Computed values

Formula, Space group, System, experiment, Method, Remark, Result
LiVO2(11-20), R-3m, 5.5 Å film, -, DFT (r2SCAN), doubtful: it includes the strain energy of another functional's geometry, specific surface energy 1.29 J/m²
Mo3Se5S, -, isolated sheet, -, GFN1-xTB (tight binding), doubtful: the cell and its end members may not have kept one structure, alloy formation energy referenced to the corresponding MoS2 and MoSe2 sheets -4.321 meV per atom
theta-Al2O3, C2/m, -, band gap 7.4 eV (θ), PBE+D3, -, calculated widest gap in the density of states around EF 4.679 eV; calculated energy separation between the highest filled and lowest empty states 4.679 eV
SnGeSi8, R3m, "Bi substituting for Sn, 1 in 4", -, DFT (PBE), -, cell length a 3.973 angstrom; unit-cell edge length c 48.80 angstrom; mean dopant-site bond length (CN = 4) 2.661 angstrom; ΔV_atom/V_atom 0.282 %
Sb4S3Te3, Cm, "sheet, 1 layer", -, PBE+D3(BJ), -, formation enthalpy -0.13 eV per atom
VAl3O6, R3, -, -, DFT (PBE), -, calculated widest gap in the density of states around EF 2.649 eV; calculated energy separation between the highest filled and lowest empty states 0.058 eV
GeSi2(100), C2/m, "11.7 Å film, hydrogen-capped", -, hybrid DFT (HSE06), -, calculated Eg (direct) 1.662 eV
chalcopyrite AgInSe2, I-42d, "(110) surface, 6.4 Å film", -, DFT (r2SCAN), -, valence band maximum below the vacuum level 5.89 eV
LiAg2Cd, -, "thin film exposing the (110) face, about 9 Å thick", -, DFT (PBEsol), -, electron work function 3.82 eV
CrVO4(110), I4_1md, 6.8 Å film, -, DFT (PBE), -, average distance from each atom to its closest neighbor 1.811 angstrom; film thickness measured between the outermost atomic centers 6.405 angstrom; closest atom–atom distance 1.716 angstrom
zinc-blende MgSe, F-43m, "(110) surface, 6.3 Å film", -, DFT (PBEsol), -, electron affinity 3.36 eV
Ge3N4, I-43d, "point defect B_Ge, 1 in 12", -, revPBE, doubtful: it includes the strain energy of another functional's geometry, substitution energy E_sub 0.19 eV
Zn2PBr, R3m, "isolated sheet, 2 layers", -, PBE+D3(BJ), doubtful, electron affinity 4.02 eV
WSSe, R3m, -, -, DFT (LDA), doubtful: it includes the strain energy of another functional's geometry, formation enthalpy -0.81 eV per atom
InGaPSb, P3m1, "(11-20) surface, 8.4 Å film", -, DFT (PBEsol), -, specific surface energy 0.25 J/m²
CoNiGeSi(010), P2_1/m, 9.8 Å film, -, DFT (PBEsol), -, electron work function 4.67 eV
ScInAlGaO6, R3, -, -, MACE-MPA-0 (machine-learned potential), -, formation enthalpy -2.59 eV per atom
B3 AlSb, -, -, band gap 1.58 eV (indirect), DFT (PBE), -, calculated energy band gap 1.23 eV
B1 InN, -, -, -, PET-OMat-S (machine-learned potential), -, Γ-point frequency of the computational cell's topmost phonon branch 453.8 cm-1
In3Ga3Sb5As, Cm, -, -, DFT (PBEsol), -, average distance from Sb to its 4 nearest neighbors 2.730 angstrom; average distance from As to its 4 nearest neighbors 2.589 angstrom
SnSSe, P1, "point defect Ga_Sn (next to 5 S and 1 Se), 1 in 8", -, vdW-DF-cx, doubtful: it includes the strain energy of another functional's geometry, substitution energy E_sub 0.65 eV
L12 Fe3Pd, Pm-3m, "(111) surface, 6.5 Å film", -, DFT (PBE), -, D(E) averaged from about 0.2 eV below to about 0.2 eV above EF 1.367 states/eV per atom; near-EF spin polarization -68.36 %
rhombohedral Bi(11-20), R-3m, 6.9 Å film, Bi (phase not stated): mean surface energy 0.55 J/m² (523 K), DFT (PBE), -, specific surface energy 0.38 J/m²
TaNbCN, Cm, "(010) surface, 4.5 Å film", -, DFT (PBE), -, specific surface energy 2.82 J/m²
AuCu3Sn4(010), C2/m, 8.5 Å film, -, DFT (LDA), doubtful: it includes the strain energy of another functional's geometry, specific surface energy 1.15 J/m²
Mn2CoNiSb2, R3m, "point defect Pb_Sb (next to 3 Co and 1 Ni), 1 in 8", -, DFT (LDA), doubtful: it includes the strain energy of another functional's geometry, substitution energy E_sub 1.22 eV
Ti2C(11-20), R-3m, 4.6 Å film, -, PET-MAD-S 1.6 (machine-learned potential), -, specific surface energy 3.17 J/m²
Si5C3, P-43m, "point defect B_Si (next to 4 Si), 1 in 20", -, DFT (PBE), -, calculated energy separation between the highest filled and lowest empty states 0.000 eV
Li3ZnSn, R3m, "(11-20) surface, 4.6 Å film", -, SevenNet-0 (machine-learned potential), -, specific surface energy 0.56 J/m²
monoclinic InGaO3, C2/m, -, "band gap 3.3 eV (β-Ga2O3 type, approximate)", PBEsol+D3, -, calculated Eg (direct) 1.545 eV
SnGeSi10, Cm, -, -, DFT (LDA), -, calculated energy band gap 0.37 eV
ordered Ta0.5Nb0.5C, R-3m, "point defect V_Nb[0], 28-atom cell", -, r²SCAN+SOC, -, D(E) averaged from about 0.4 eV below to about 0.4 eV above EF 0.265 states/eV per atom